Computed values

| formula | system | method | mean atomic charge of Ce from Bader analysis [e] | mean atomic charge of Zr from Bader analysis [e] | mean atomic charge of O from Bader analysis [e] |
|---|---|---|---|---|---|
| antipolar orthorhombic Pbca ZrO₂ with a cerium cation fraction of 6.25% | lattice-matched to the polar phase's (001) plane under +3% biaxial strain, own minimum-energy orientation, cation disorder from a single Zr₃₀Ce₂O₆₄ SQS | r²SCAN+rVV10 | 2.41 | 2.69 | -1.33 |